| formula | space group | method | magnetic moment [μ_B/atom] |
|---|---|---|---|
| Fe3N4 | Fd-3m | GGA-PBE | 0.4 |